Computed values

Formula  Case  Functional  Wiberg index of the scissile Si–O bond to the leaving group  IAO charge on the central Si atom [e]  q_IAO(leaving O) [e]
fourth transition state in the aqueous cleavage of the Si-O bond of SiF3-OGa(OH)2(H2O) (a cluster model of a silicate of Ga) by HF with H3O⁺  3 further explicit waters, etchant at 1 mol/L, its parts already together, associative path; at this point: Si-O breaks  ωB97M-V/SMD//B3LYP-D4  0.07  2.04  -0.91